crystal  symmetry  theory  remark  result
KF(100)/Rb2PtS2(001) stack  -  r²SCAN+rVV10 with HSE06 band edges  -  VBO (film − the substrate) -3.83 eV; CBO (film − the substrate) 2.16 eV
In(110) on MgSiAs2(101), fit 2  -  r²SCAN+rVV10 with HSE06 band edges  this method failed a lab check: a barrier's change between two metals on one substrate  Φ_Bn 0.833 eV; Φ_Bp 0.924 eV
ScSi(010)/YGa2(11-20) stack  -  r²SCAN+rVV10  -  work of separation 1.92 J m⁻²; d_min (film–substrate) 2.71 Å; Φ(film) − Φ(substrate) -1.74 eV
TiN(100)/NbO(100) stack, fit 2  -  r²SCAN+rVV10  -  work of separation 2.31 J m⁻²; d_min (film–substrate) 2.16 Å; Φ(film) − Φ(substrate) -0.204 eV
HfSe2(0001)/hexagonal ZnS(10-10) stack, fit 3  -  r²SCAN+rVV10 with HSE06 band edges  -  VBO (film − the substrate) 0.457 eV; CBO (film − the substrate) -1.99 eV
CuAl2(110)/AlN(11-20) stack, fit 2  -  r²SCAN+rVV10  this method failed a lab check: work of separation  work of separation 1.93 J m⁻²
MgI2(0001)/Sr2NI(0001) stack  -  r²SCAN+rVV10 with HSE06 band edges  -  VBO (film − the substrate) -0.587 eV; CBO (film − the substrate) 0.752 eV
CaMoO4(001)/triclinic HfZrO4(001) [baddeleyite (001)] stack  -  r²SCAN+rVV10 with HSE06 band edges  -  VBO (film − the substrate) -0.583 eV; CBO (film − the substrate) -1.13 eV
Ba2SnO4(001)/BaSnO3(100) stack  -  r²SCAN+rVV10  -  work of separation 2.88 J m⁻²; d_min (film–substrate) 2.06 Å; dipole-induced potential shift at the interface -1.99 eV
Zr(0001)/BaMoO3(111) stack  -  r²SCAN+rVV10  -  work of separation 2.94 J m⁻²; d_min (film–substrate) 2.15 Å; Φ(film) − Φ(substrate) 0.362 eV
Zr3Te  Amm2  r2SCAN  -  modulus of rigidity (G) 37 GPa; modulus of elasticity 96 GPa
Fm-3m Cu(110) on P-3m1 MgCl2(0001)  -  r²SCAN+rVV10  -  d_min (film–substrate) 2.82 Å; dipole-induced potential shift at the interface 0.942 eV